Calculated properties

transition-state theory on r²SCAN+rVV10 run on amorphous HfO2 with 6.7 OH per nm², reaction O-H* + HfCp(OMe)3 → O-Hf(OMe)3* + CpH (HfCp(OMe)3 = (cyclopentadienyl)trimethoxohafnium) at a full inhibitor layer of (dimethylamino)trimethylsilane (bound by SiMe3(NMe2) + H* → SiC3H9* + C2H7N; 2.5 per nm²), less one molecule per cell,, 1.19 nm² cell, gas at 10 Pa (remark: not checked against measurements; one patch of a glass that a learned potential made; with estimated vibrations) finished: log10 of the site-normalised net rate (s⁻¹) at 150 °C, parallel reactions not considered = 1.0, log10 of the site-normalised net rate (s⁻¹) at 250 °C, parallel reactions not considered = -0.4, log10 of the site-normalised net rate (s⁻¹) at 350 °C, parallel reactions not considered = -1.5
ωB97M-V//r²SCAN+rVV10 run on α-cristobalite SiO2(101) with 4.9 Si-H per nm², reaction Si-H* + RuCp2 → Si-Ru(C5H5)* + CpH (RuCp2 = bis(cyclopentadienyl)ruthenium), 1.63 nm² cell (remark: r2SCAN+rVV10 missed its lab check on barriers) finished: ETS − EIS, with the adsorbed state as initial state (IS) = 2.73 eV, energy of the transition state with respect to the separated reactants = 2.18 eV
transition-state theory on r²SCAN+rVV10 run on TiN (100), bare, tricarbonyl(trimethylenemethane)ruthenium adsorbed on a full inhibitor layer of acetone (bound by acetone → C3H5O* + ½ H2; 3.4 per nm²), 1.78 nm² cell (remark: not checked against measurements; its electronic state is in doubt; with estimated vibrations) finished: 150 °C rate constant for desorption as the intact molecule, as log10(k/s⁻¹) = 12.2
optB88-vdW//r²SCAN+rVV10 run on clean W(110) surface, reaction [C6H5N]H* + Ta(NtBu)(NMe2)3 → [C6H5N]Ta(NtBu)(NMe2)2* + HNMe2 (Ta(NtBu)(NMe2)3 = (tert-butylimido)tris(dimethylamido)tantalum) at a full inhibitor layer of aniline (bound by aniline → C6H6N* + ½ H2; 2.7 per nm²), less one molecule per cell,, 1.48 nm² cell (remark: not checked against measurements) finished: ΔE_rxn (separated reactants → adsorbed products) = -1.33 eV, energy of the separated products relative to the separated reactants = -0.91 eV
rev-vdW-DF2//r²SCAN+rVV10 run on clean Ru(0001) surface, bis(hexafluoroacetylacetonato)copper adsorbed on a full inhibitor layer of (dimethylamino)trimethylsilane (bound by SiMe3(NMe2) → SiC5H14N* + ½ H2; 1.9 per nm²), less one molecule per cell,, 1.57 nm² cell (remark: not checked against measurements) finished: molecular adsorption energy, E(surface + molecule) − E(surface) − E(molecule) = -2.95 eV